Simulation summary

crystal, space group, case, functional, remark, result
anatase TiO₂, -, K-on-Ti substitution, DD-RSH-CAM, this charge state isn't settled, "d_min(K–O), q = +3 2.47 Å; Δr(K) from the lattice site, q = +3 1.22 Å; d_min(K–O), q = +2 2.46 Å; Δr(K) from the lattice site, q = +2 1.48 Å; d_min(K–O), q = -1 2.34 Å; Δr(K) from the lattice site, q = -1 0.96 Å"
reaction Pt(CH3)(cod)* → Pt(CH3)* + cod* on Si-terminated PtSi(011) (axes b < a < c), -, "cod: 1,5-cyclooctadiene", harmonic transition-state theory on r2SCAN+rVV10//rev-vdW-DF2, the same calculation in rev-vdW-DF2 missed its lab check on barriers; a much lower path may exist; DFT didn't follow the whole path, "log10(k_1/s⁻¹), forward step, T = 200 °C -2.0; log10(k_1/s⁻¹), forward step, T = 300 °C 1.0; log10(k_1/s⁻¹), forward step, T = 400 °C 3.0; common logarithm of the rate constant of the back reaction in s⁻¹ per site, at 300 °C and unit coverages -4.1"
c-BN, -, "Mg-on-B substitution, charge -1, defect conc. 1E20 cm-3, w/o free-carrier scattering", HSE06 (partly with r2SCAN force constants) + T-matrix and Boltzmann transport, the same calculation in r2SCAN missed its lab check on dopants that give free carriers, mean phonon-defect scattering rate at 3 THz (mass perturbation only) 0.026 ns⁻¹; mean phonon-defect scattering rate at 4 THz (mass perturbation only) 0.087 ns⁻¹; mean phonon-defect scattering rate at 6 THz (mass perturbation only) 0.53 ns⁻¹; mean phonon-defect scattering rate at 8 THz (mass perturbation only) 2.2 ns⁻¹; mean phonon-defect scattering rate at 12 THz (mass perturbation only) 29 ns⁻¹; mean phonon-defect scattering rate at 16 THz (mass perturbation only) 69 ns⁻¹
interstitial H at the coincidence interface of B20 CoSi(001) with two sheets of graphene, -, "one solute atom per 0.77 nm², matched at 4:15 surface cells, rotated by 15°, graphene strained by 0.8% and -3%", RPBE+D4, "the same calculation in r2SCAN missed its lab check; an idealized interface, with no sites tried inside the graphene; the interface was relaxed in a higher electronic state; the host has moments that may be an artifact", "change in Griffith work of interfacial separation per solute atom (Rice-Wang, negative if embrittling), solute on the CoSi fracture surface -0.26 eV"
silicon-doped In₂O₃ (Ia-3) containing 9.5×10²⁰ cm⁻³ of substitutional Si_In (3.12% of that sublattice), -, "periodic array of neutral dopants, site beside 6 O, at the undoped r2SCAN lattice, a competing form, moved to the site beside 6 O, site symmetry 2", r2SCAN, not checked against measurements, energy relative to the preferred form with site symmetry -3 0.14 eV; mean NN distance d_NN of Si 2.030 Å; smallest first-neighbour distance around silicon 1.692 Å; maximum nearest-neighbour distance of Si 2.701 Å; displacement of the Si atom from its ideal lattice site 0.32 Å
ZrO₂, "P4₂/nmc, #137", "B-on-O substitution, using elemental reference phases for the atomic chemical potentials", HSE06, not checked against measurements, formation energy in the -3 charge state with the Fermi level at the valence band maximum 21.77 eV
amorphous In-Ga-Zn oxide (In:Ga:Zn = 4:1:1), -, "In atom (bonded to 5 O; to 6 O without the defect; 2.42 Å from the defect) at an O vacancy (charge 0; the missing O was bonded to 3 In and 1 Zn; nearest metals In at 1.7 Å, In at 2.1 Å, Zn at 2.3 Å, In at 2.4 Å and Zn at 3.3 Å)", LAK on r2SCAN geometries, "such values missed their lab check, which had only other elements; a learned potential made the glass; it may ionize in a larger cell", ¹¹⁵In NMR quadrupolar coupling parameter C_Q -102 MHz
tetragonal PbTiO₃, -, "As-on-O substitution, Wyckoff 1b site, 1-fold coordinated by Ti, mean neighbour distance 1.76 Å", r2SCAN, -, "d_min(As–Ti), q = 0 2.39 Å; Δr(As) from the lattice site, q = 0 0.02 Å; d_min(As–Ti), q = -1 2.32 Å; Δr(As) from the lattice site, q = -1 0.07 Å"